Simulation summary

oxygen on a monolayer of Pt on Ir(111), after 100 L of O2 at 300 K by kinetic Monte Carlo on BEEF-vdW (Quantum ESPRESSO) => θ_O 0.00 ML
oxygen on Al(111) at -1.3% strain by PET-MAD (a learned potential) => adsorption energy of oxygen at a coverage of 1/4 ML -5.41 eV, energy of adsorption of additional oxygen from 1/4 up to 1/2 monolayer coverage -5.60 eV, differential adsorption energy of oxygen on going from 1/2 to 1 monolayer -5.94 eV, ν(O–surface) at 1/4 ML coverage 409 cm⁻¹
a Σ7 twist (0001) grain boundary in Ru with its roomy atom taken out and its tight atom taken out, in a 3-fold cell by PET-MAD (a learned potential) => segregation energy normalised per defect -0.549 eV, boundary energy γ 1.48 J m⁻², grain boundary expansion 0.270 Å
Sb substituting for Si on the film side of the interface between Si and amorphous Ti₀.₃₃Si₀.₆₇ (sample 3, site 1, 4-fold coordinated by Si) by PET-MAD (a learned potential, unrelaxed) => segregation energy with respect to a bulk site -0.463 eV
boron dopant replacing silicon at site 1 of atomic plane 3 (coordinated by 4 Si) at the interface between silicon and amorphous Ti₀.₅₀Si₀.₅₀, sample 25 by r2SCAN (our DFT code, unrelaxed) => segregation energy with respect to a bulk site -0.629 eV, shift in the Schottky barrier for electrons 0.642 eV
the reaction of two HF with F2(HO)Si-OH by CCSD(T) at the basis limit => barrier height 0.066 eV, E(products) − E(reactants) -0.359 eV
Ir Σ11(113) grain boundary substitutionally co-doped with P (loose site) and Si (tight site) by PET-MAD (a learned potential) => segregation energy normalised per defect -0.809 eV, boundary energy γ -1.65 J m⁻², grain boundary expansion 2.39 Å
Σ5(310) GB in Mo by r2SCAN (our DFT code, relaxing) => boundary energy γ 1.85 J m⁻², grain boundary expansion 0.238 Å, grain boundary specific resistivity 0.6576 fΩ m²
indium dopant replacing silicon at site 2 of atomic plane 4 (coordinated by 4 Si) at the interface between silicon and amorphous Ti₀.₅₀Si₀.₅₀, sample 3 by a tunnelling model on r2SCAN (VASP, relaxed, force limit: 0.01, spin orbit: False) => log₁₀(ρ_c in Ω·cm²) -9.15
Ba migration along Si³⁺-O-Si⁴⁺ at the Si(111)/SiO₂ interface under -2.4% strain (model A, across site 22, Si-O-Si angle 141°) by HSE06 (VASP, on relaxed structures, mesh: 4) => defect formation energy relative to the atom in c-Si -4.47 eV, ΔE of the hop 0.894 eV
oxygen adlayer formed by exposing Os(0001) to 100 langmuirs of O₂ at 300 K by kinetic Monte Carlo on PET-MAD (a learned potential) => θ_O 0.92 ML
S for Si in plane 4 (site 3, with 2 Ge and 2 Si as neighbours) at a contact of amorphous Ti0.50(Si,Ge)0.50 on Si0.5Ge0.5, wide sample 3 by r2SCAN (VASP, relaxed) => segregation energy with respect to a bulk site -1.20 eV, shift in the Schottky barrier for electrons -0.303 eV, extra volume due to the impurity atom 2.73 Å^3
Σ5(210) Co GB co-doped with H (interstitial position 2) and P (compact substitutional position) by LDA (SIESTA, relaxed, single-ζ) => grain boundary specific resistivity 0.8245 fΩ m²
As atom jumping along the 136° Si³⁺–O–Si³⁺ linkage at site 14 of Si(111)/SiO₂ interface model A at an applied strain of -7.0% by r2SCAN (CP2K, relaxed) => defect formation energy relative to the atom in c-Si 3.77 eV, activation barrier E_a for the diffusion jump 0.659 eV
B migration along Si¹⁺–O–Si⁴⁺ at the Si(110)/SiO₂ interface (model A, crossing 34, Si–O–Si angle 164°) under +0.7% strain by HSE06 => defect formation energy relative to the atom in c-Si 1.66 eV, ΔE of the hop 0.356 eV, activation barrier E_a for the diffusion jump 0.968 eV
oxygen diffusion via Si⁰ → Si²⁺ → O at a +3.0%-strained Si(001)–SiO₂ interface (model A, entry site 30, Si–Si distance of 2.39 Å, Si–O–Si bond angle of 141°) by r2SCAN (VASP, relaxed) => ΔE of the hop 5.08 eV, activation barrier E_a for the diffusion jump 5.18 eV
oxygen on Mo_ML/W(110) exposed to 3 L O₂ at 300 K by kinetic Monte Carlo on r2SCAN (VASP) => θ_O 0.094 ML
Cu Σ11(332) GB co-doped with C (interstitial site 1 plus loose substitutional site) and S (tight substitutional site) by PET-MAD (a learned potential) => segregation energy normalised per defect -0.709 eV, boundary energy γ -0.369 J m⁻², grain boundary expansion 1.23 Å
Ru (101̄1) grain boundary with interstitial C at site 1 and substitutional O at the loose site by PET-MAD (a learned potential) => segregation energy normalised per defect -0.144 eV, boundary energy γ 0.0489 J m⁻², grain boundary expansion 1.47 Å
oxygen adsorbed on Nb(110) with a subsurface Pt layer by PET-MAD (a learned potential) => adsorption energy of oxygen at a coverage of 1/4 ML -6.16 eV, energy of adsorption of additional oxygen from 1/4 up to 1/2 monolayer coverage -5.63 eV, differential adsorption energy of oxygen on going from 1/2 to 1 monolayer -5.05 eV, ν(O–surface) at 1/4 ML coverage 476 cm⁻¹
O jump for entry 10 (2.37 Å Si–Si bond, 138° Si–O–Si bridge) of the model A Si(001)–SiO₂ interface, following Sn (in place of Si⁰), Si²⁺ and CH₂ (in place of O) in that order by PET-MAD (a learned potential) => ΔE of the hop 0.924 eV, activation barrier E_a for the diffusion jump 3.32 eV
a Σ5(310) grain boundary in Mo with S in hole 1 by LDA (SIESTA, on a learned potential's structure, single-ζ) => grain boundary specific resistivity 1.189 fΩ m²
O/Re(1 ML)/W(110) by RPA (VASP) => adsorption energy of oxygen at a coverage of 1/4 ML -3.39 eV
Al for Si in plane 1 (site 5, with 1 Ti and 4 Si as neighbours) at a contact of amorphous Ti0.50Si0.50 on Si, wide sample 6 by r2SCAN (our DFT code, on VASP's structure) => segregation energy with respect to a bulk site -1.14 eV, shift in the Schottky barrier for electrons 0.0677 eV
O/Au(111) by HSE06 (our DFT code) => adsorption energy of oxygen at a coverage of 1/4 ML 0.421 eV, work function change at 1/4 ML 0.61 eV
GaF insertion into H₃Si-I by OrbMol (a learned potential, on PBE0 structures) => complex binding energy 18.24 kJ/mol, activation barrier for insertion 109.03 kJ/mol, ΔE_rxn -44.98 kJ/mol
Al for Ge in plane 5 (site 3, with 1 Ge and 3 Si as neighbours) at a contact of amorphous Ti0.33(Si,Ge)0.67 on Si0.5Ge0.5, sample 4 by HSE06+SOC => segregation energy with respect to a bulk site -0.443 eV, shift in the Schottky barrier for electrons 1.02 eV
O₂/Ag(111) system without coadsorbates by the mean of r2SCAN and BEEF-vdW => barrier to O₂ dissociation 0.90 eV, energy of dissociative adsorption of O₂ -0.474 eV
a Σ9(221) grain boundary in Co with S in hole 1 by PET-OMATPES (a learned potential) => segregation energy normalised per defect -0.911 eV, boundary energy γ 0.548 J m⁻², grain boundary expansion 0.653 Å
B for Si in plane 4 (site 2, with 3 Ge and 1 Si as neighbours) at a contact of amorphous Ti0.33(Si,Ge)0.67 on Si0.5Ge0.5, sample 4 by r²SCAN => extra volume due to the impurity atom -10.1 Å^3, energy remaining after the dopant is removed 0.00097 eV, unsigned residual change in volume following dopant removal 0.28 Å^3
antimony impurity occupying germanium site 4 in plane 5, surrounded by 2 Ge and 2 Si, at an amorphous Ti₀.₅₀(Si,Ge)0.50 contact on Si₀.₅Ge₀.₅ (sample 2) by PET-MAD (a learned potential, unrelaxed) => segregation energy with respect to a bulk site 0.00697 eV
Σ5(310) GB in Cu by PET-MAD (a learned potential, grain ang: 18, relaxed ang: 12) => grain boundary expansion 0.282 Å